amorphous phase of InGaZnO4 (270 K/ps quench), In atom (bonded to 6 O at 2.10 to 2.56 Å), defect-free, melt-quenched sample 1 by DFT-r2SCAN (remark: such values missed their lab check, which had only other elements; a learned potential made the glass) => quadrupole coupling C_Q of ¹¹⁵In 173 MHz, field-gradient asymmetry η 0.29
Sc-doped polar orthorhombic Hf0.5Zr0.5O2 (Pca2₁) with Sc on 6.25% of cation sites and charge-compensating vacancies on 1.56% of O sites, (001) film, in-plane biaxial strain +1%, a single quasi-random Hf15Zr15Sc2O63 configuration by r2SCAN+rVV10 (remark: not checked against measurements) => mean static permittivity (at fixed strain) 23.6, static permittivity normal to the film (at fixed strain) 24.9, mean optical permittivity 4.85, static permittivity along the long axis a (at fixed strain) 20.5, static permittivity along b (at fixed strain) 25.4, static permittivity along the polar axis c (at fixed strain) 24.9
a-InGaZnO (In:Ga:Zn = 1:1:2) with one O atom replaced by N, O site, original bond lengths Ga–O 1.92 Å, Zn–O 1.94 and 2.03 Å, In–O 2.20 Å by HSE06 (relaxed in HSE06) (remark: a learned potential made the glass; not checked against measurements, and a related check on crystals missed; the RPA puts such levels lower in energy; one site in one model) => transition level below conduction band (+1/-1) 1.03 eV
Σ11 (441)/(-2-25)[1-10] asymmetric tilt grain boundary in fcc Rh by DFT-r2SCAN (remark: this method missed its lab check; a lower structure may exist; may depend on the cell's size) => grain boundary energy 1.183 J/m², excess volume per area 0.22 Å
hexagonal La2O3 (No. 164), N_O-Ge_La associate, charge +2, at a 4-fold site of O, C1 symmetry, local vibrational mode: the 2nd highest of 3 found about its light atoms by DFT-r2SCAN (remark: further local modes may be missing) => share of the mode's kinetic energy (on a nearby O, the highest in share of 3 such) 0.35, share of the mode's kinetic energy (on a nearby O, the 2nd highest in share of 3 such) 0.23, share of the mode's kinetic energy (on the defect's N) 0.14, share of the mode's kinetic energy (on a Ge 1.85 Å from the defect's N) 0.12, share of the mode's kinetic energy (on a nearby O, the 3rd highest in share of 3 such) 0.07, share of the mode's kinetic energy (on an O 1.51 Å from the defect's N) 0.04
the gas-phase dissociation InMe2(OiPr) → InMe(OiPr) + CH3 by B2GP-PLYP-D3(BJ)//ωB97X-D3(BJ) (remark: not checked against measurements) => bond dissociation energy at 0 K 2.55 eV
a-InGaZnO (In:Ga:Zn = 2:2:1), O atom (bonded to 1 In, 1 Ga and 1 Zn at 1.81 to 2.04 Å), defect-free, melt-quenched sample 5 by r2SCAN with semicore states (remark: such values missed their lab check; a learned potential made the glass) => quadrupole coupling C_Q of ¹⁷O 6.31 MHz
free-standing (001) slab of monoclinic (P21/c) HfO2 with 6 cation layers, 2×1 cell, bare, doped with 1 Si for Hf per 53 Å² cell, dopants in the outermost cation layer by r2SCAN+rVV10 (remark: not checked against measurements; includes a lasting rearrangement of the host) => solution energy (taking up α-cristobalite and giving off monoclinic HfO2) -0.429 eV per Si, change on doping in the vacuum-level step (face near the dopants minus far face) 0.84 eV
beta-Si3N4, Fe_Si center, charge 0, spin 2, about Cs symmetry, nucleus: Fe with 4 N at 1.81 to 1.86 Å, part of the defect and with the most spin by DD-PBE0 on HSE06 geometries (remark: the ground state is unsure) => net spin on the atom (in its Voronoi cell) 3.501 electrons
clean Cu(111), reaction Ru(tmm)(CO)3 → Ru(tmm)(CO)2* + CO* (Ru(tmm)(CO)3 = tricarbonyl(trimethylenemethane)ruthenium) at a full inhibitor layer of hexafluoroacetylacetone (enol) (bound by Hhfac → C5HO2F6* + ½ H2; 2.7 per nm²), less one molecule per cell,, cell footprint 1.48 nm² by rev-vdW-DF2//r2SCAN+rVV10 (remark: not checked against measurements; the inhibitors move aside, over an unknown barrier) => transition-state energy (relative to the separated reactants) -0.11 eV, activation barrier (from the adsorbed state) 0.44 eV, shift of the transition-state energy by the inhibitor (inhibited less uninhibited surface, each at its best site) -0.04 eV, reaction energy (from the separated reactants to the adsorbed products) -0.80 eV
gaseous SeHMe, name: hydrido(methyl)selenium by r2SCAN-D4//ωB97X-D3(BJ) (remark: this method's mean absolute error is over its lab check's limit) => vertical ionization energy 8.88 eV
the gas-phase dissociative electron attachment e⁻ + GeClBr3 → GeBr3 + Cl⁻ by B2GP-PLYP-D3(BJ)//ωB97X-D3(BJ) (remark: not checked against measurements) => thermochemical threshold energy at 0 K 0.11 eV
H3PO4-facilitated water attack on cluster-modeled SiO2 (Si(OSiH3)(OH)2-OSiH3) with Si-O bond rupture in an aqueous medium, associative attack at 1 molar etchant, with 3 more water molecules included explicitly by ωB97M-V/SMD//B3LYP-D4 (remark: this method missed its lab check) => Gibbs energy of the reactant complex relative to the separated reactants (25 °C) 23.0 kJ/mol, Gibbs energy of the first transition state relative to the separated reactants (Si-O forms and H transfer, 25 °C) 68.3 kJ/mol, Gibbs energy of the first intermediate relative to the separated reactants (adduct, 25 °C) 57.1 kJ/mol, Gibbs energy of the second intermediate relative to the separated reactants (adduct, 25 °C) 87.7 kJ/mol, Gibbs energy of the product complex relative to the separated reactants (25 °C) 35.2 kJ/mol
clean Co(0001), O atom (in OH; bonded to H, and to 3 Co of the surface; one of 2 alike) of reacted H2O2 (split into 2 × OH (on Co)), surface concentration Γ = 1.19 nm⁻² by PBEsol ΔSCF on r2SCAN+rVV10 geometries (remark: not checked against measurements; other products may be lower) => core-level O 1s binding-energy shift (relative to O bonded to H and O in gaseous H2O2, after adding the adsorbate-free surface's work function) -4.09 eV
SiCl2F2 on Ru/Si-terminated RuSi(110) (CsCl prototype) by optB88-vdW//rev-vdW-DF2 (remark: the same calculation in rev-vdW-DF2 missed its lab check on binding energies) => harmonic free energy of adsorption at 10 Pa (200 °C) 0.78 eV, harmonic free energy of adsorption at 10 Pa (300 °C) 1.01 eV, harmonic free energy of adsorption at 10 Pa (400 °C) 1.24 eV
annealed layer of randomly deposited O (8.0 atoms/nm²) on Si-terminated fluorite CoSi2(100), averaged over 2 independent structures, in-plane cell area 113 Å² by r2SCAN + Boltzmann transport (remark: this method missed its lab check on pure metals; the bare face reconstructs in this cell) => diffuseness 1 - p of electron scattering (share of drift momentum lost, 0 if specular) 0.768, added resistivity times thickness per surface of a thick film 12.58 μΩ cm nm